Relaxed structures from a DFT study of AlMe2(OiPr) adsorbed on a free monolayer of WS2

They can include metastable forms and reference structures, such as a clean host or a free molecule. Learned potentials proposed many of the starting structures, and made any amorphous part.

A slab (AlC5H13OS32W16), relaxed in r2SCAN+rVV10 with the first atom held:
68
Lattice="12.6823 0 0 -6.3411 10.9832 0 0 0 27" pbc="T T F"
S 1.585 0.915 5
S 4.753 0.917 4.984
S 7.927 0.915 4.983
S 11.098 0.917 4.986
S -0.001 3.659 4.98
S 3.169 3.659 4.987
S 6.339 3.663 4.983
S 9.508 3.661 4.981
S -1.588 6.411 4.982
S 1.584 6.408 4.984
S 4.753 6.406 4.984
S 7.926 6.408 4.984
S -3.175 9.155 4.989
S -0.002 9.155 4.984
S 3.171 9.154 4.986
S 6.342 9.155 4.987
W 6.342 1.832 6.543
W 9.511 1.832 6.546
W -1.587 4.579 6.54
W 1.582 4.577 6.546
W 4.754 4.577 6.548
W 7.925 4.577 6.545
W -3.172 7.323 6.548
W -0.002 7.323 6.546
W 3.169 7.323 6.547
W 6.339 7.321 6.545
W -1.586 10.069 6.547
W 1.584 10.069 6.547
W 4.755 10.07 6.549
W -0.006 1.835 6.553
W 3.175 1.834 6.554
W -4.758 10.063 6.557
S 1.584 0.921 8.117
S 4.765 0.915 8.104
S 7.926 0.917 8.108
S 11.092 0.918 8.114
S -0.009 3.668 8.1
S 3.168 3.666 8.115
S 6.341 3.661 8.109
S 9.512 3.664 8.107
S -1.586 6.406 8.107
S 1.582 6.407 8.109
S 4.754 6.407 8.11
S 7.924 6.407 8.109
S 6.335 9.145 8.108
S -3.168 9.151 8.116
S -0.001 9.153 8.11
S 3.169 9.153 8.111
H 1.394 4.422 10.356
H -1.072 4.487 10.726
H 5.753 10.615 10.796
H 4.025 1.848 10.859
H 3.904 0.089 10.963
Al 1.53 1.109 10.985
O 0.705 2.601 10.998
H -5.49 9.599 10.956
C 3.457 1.027 11.304
C 0.953 3.963 11.257
C -5.95 10.538 11.272
C -0.37 4.652 11.545
H -0.233 5.728 11.675
H 2.901 3.684 12.166
H 3.626 1.079 12.387
C 1.94 4.143 12.401
H 6.551 10.453 12.351
H -0.813 4.242 12.456
H 2.109 5.203 12.603
H 1.545 3.68 13.31

A slab (AlC5H13OS32W16), relaxed in r2SCAN+rVV10 with the first atom held:
68
Lattice="12.6823 0 0 -6.3411 10.9832 0 0 0 27" pbc="T T F"
S 1.585 0.915 5
S 4.758 0.917 5
S 7.93 0.917 5.002
S 11.096 0.917 4.997
S -0.001 3.662 5.001
S 3.17 3.66 4.999
S 6.345 3.662 5.002
S 9.512 3.661 5.015
S -1.585 6.406 4.997
S 1.588 6.405 4.996
S 4.758 6.407 4.998
S 7.927 6.403 5.003
S -3.169 9.153 4.999
S 0.002 9.156 4.996
S 3.171 9.152 4.995
S 6.345 9.15 4.997
W -0.001 1.829 6.562
W 3.172 1.83 6.562
W 6.344 1.83 6.564
W 9.515 1.824 6.569
W -1.579 4.581 6.566
W 1.586 4.576 6.562
W 4.755 4.576 6.56
W 7.923 4.579 6.572
W -3.169 7.323 6.561
W 0.003 7.324 6.556
W 3.172 7.322 6.559
W 6.342 7.322 6.563
W -4.755 10.067 6.561
W -1.583 10.068 6.561
W 1.587 10.068 6.56
W 4.758 10.066 6.555
S 1.586 0.914 8.124
S 4.757 0.915 8.126
S 7.928 0.91 8.128
S 11.1 0.904 8.119
S 0.004 3.661 8.129
S 3.171 3.661 8.124
S 6.333 3.661 8.123
S 9.518 3.662 8.131
S -1.579 6.417 8.117
S 1.586 6.408 8.122
S 4.756 6.407 8.124
S 7.927 6.412 8.13
S -3.169 9.153 8.124
S 0.003 9.152 8.122
S 3.174 9.152 8.122
S 6.341 9.154 8.123
H -0.133 1.837 10.267
H 7.416 2.303 10.783
H -1.267 5.501 10.906
H 5.12 10.68 10.904
O 10.664 2.173 10.987
Al 9.675 3.558 10.989
H 7.136 4.035 11.006
H -2.912 6.139 10.958
C -0.691 1.763 11.215
C 7.783 3.2 11.286
C -2.264 5.336 11.32
C 11.986 0.305 11.643
H -6.019 10.908 11.749
H 0.043 3.687 11.887
C 0.008 2.652 12.232
H 1.033 2.314 12.401
H 7.638 3.037 12.361
H -2.179 5.467 12.406
H 11.469 0.197 12.6
H -0.525 2.622 13.186

A slab (AlC5H13OS32W16), relaxed in r2SCAN+rVV10 with the first atom held:
68
Lattice="12.6823 0 0 -6.3411 10.9832 0 0 0 27" pbc="T T F"
S 1.585 0.915 5
S 4.753 0.919 4.98
S 7.929 0.917 4.982
S 11.099 0.917 4.987
S 0 3.661 4.981
S 3.172 3.661 4.986
S 6.339 3.665 4.982
S 9.51 3.662 4.98
S -1.587 6.413 4.98
S 1.586 6.41 4.983
S 4.755 6.408 4.986
S 7.926 6.411 4.983
S -3.176 9.157 4.986
S 0.001 9.155 4.981
S 3.173 9.155 4.986
S 6.343 9.156 4.989
W 6.342 1.832 6.541
W 9.512 1.833 6.546
W -1.588 4.581 6.539
W 1.584 4.579 6.544
W 4.755 4.578 6.549
W 7.927 4.579 6.543
W -3.171 7.326 6.546
W 0 7.325 6.544
W 3.17 7.324 6.548
W 6.34 7.323 6.547
W -1.585 10.07 6.542
W 1.586 10.07 6.546
W 4.756 10.07 6.55
W -0.005 1.837 6.553
W 3.177 1.835 6.554
W -4.756 10.065 6.559
S 1.586 0.924 8.117
S 4.764 0.911 8.101
S 7.925 0.918 8.107
S 11.093 0.918 8.115
S -0.007 3.674 8.101
S 3.167 3.667 8.114
S 6.345 3.662 8.107
S 9.512 3.666 8.106
S -1.586 6.409 8.106
S 1.583 6.409 8.109
S 4.755 6.408 8.111
S 7.927 6.408 8.109
S 6.335 9.148 8.111
S -3.163 9.153 8.114
S -0.001 9.155 8.107
S 3.169 9.155 8.111
H 4.742 2.609 10.257
H -4.714 9.493 10.776
H 6.006 0.561 10.871
H 1.075 3.592 10.879
Al 1.782 1.083 11
O 3.482 1.179 10.999
H -0.345 2.547 10.959
H 6.357 10.184 11.004
C 4.529 2.095 11.209
C 0.683 2.669 11.311
C -5.274 10.277 11.289
C 5.776 1.327 11.614
H 6.636 1.996 11.705
H 3.288 3.729 11.902
C 4.157 3.158 12.231
H 0.624 2.828 12.395
H 4.985 3.854 12.383
H -5.217 10.052 12.361
H 5.615 0.831 12.574
H 3.922 2.69 13.191

A slab (AlC5H13OS32W16), relaxed in r2SCAN+rVV10 with the first atom held:
68
Lattice="12.6823 0 0 -6.3411 10.9832 0 0 0 27" pbc="T T F"
S 1.585 0.915 5
S 4.756 0.915 4.998
S 7.926 0.914 4.995
S 11.1 0.914 4.994
S 0.001 3.659 5.013
S 3.169 3.66 5
S 6.344 3.659 4.998
S 9.514 3.661 4.999
S -1.584 6.402 4.993
S 1.587 6.399 4.998
S 4.756 6.403 4.995
S 7.927 6.402 4.995
S 3.169 9.147 4.993
S 6.344 9.149 4.993
S -3.17 9.153 4.994
S 0 9.151 4.994
W 0 1.822 6.566
W 3.171 1.828 6.562
W 6.342 1.828 6.56
W 9.513 1.827 6.557
W -1.59 4.579 6.567
W 1.591 4.577 6.57
W 4.758 4.574 6.559
W 7.928 4.574 6.562
W -3.17 7.321 6.553
W 0.001 7.32 6.554
W 3.171 7.319 6.558
W 6.341 7.32 6.556
W -4.755 10.066 6.559
W -1.585 10.066 6.558
W 1.586 10.065 6.556
W 4.756 10.062 6.552
S 1.588 0.91 8.127
S 4.758 0.912 8.123
S 7.928 0.911 8.121
S 11.092 0.902 8.114
S -0.004 3.657 8.129
S 3.18 3.658 8.122
S 6.343 3.659 8.123
S 9.511 3.654 8.127
S -1.584 6.416 8.114
S 1.584 6.412 8.125
S 4.757 6.405 8.121
S 7.927 6.409 8.12
S -3.17 9.149 8.12
S 0.001 9.149 8.12
S 6.34 9.149 8.119
S 3.172 9.15 8.118
H -3.025 5.532 10.279
H 2.1 4.921 10.776
H 10.672 1.879 10.894
H -1.894 7.662 10.879
H -0.391 1.181 10.957
H 2.317 3.183 11.024
Al -0.201 3.755 11.003
O -1.144 5.174 11.001
C -2.463 5.611 11.225
C -1.012 2.005 11.318
C 1.703 4.046 11.295
C -2.43 7.076 11.628
H -3.441 7.477 11.729
H 9.451 3.712 11.928
C 9.505 4.752 12.257
H 11.571 1.872 12.402
H 1.86 4.222 12.366
H 8.487 5.111 12.42
H -1.91 7.19 12.582
H -2.643 4.787 13.21

The free adsorbate (AlC5H13O), relaxed in r2SCAN+rVV10:
20
AlC5H13O
Al 0.17 -1.42 -0.256
C -0.873 -3.043 -0.045
H -1.839 -2.85 0.424
H -0.349 -3.79 0.558
H -1.068 -3.516 -1.012
C 2.046 -1.377 -0.781
H 2.3 -2.182 -1.475
H 2.691 -1.511 0.093
H 2.34 -0.432 -1.244
C 0.236 1.824 1.396
C -0.231 1.391 0.016
C -1.39 2.238 -0.479
O -0.643 0.038 0.057
H 0.548 2.87 1.396
H 1.081 1.215 1.726
H -0.576 1.703 2.116
H 0.611 1.502 -0.686
H -1.714 1.903 -1.465
H -2.234 2.145 0.207
H -1.107 3.29 -0.545
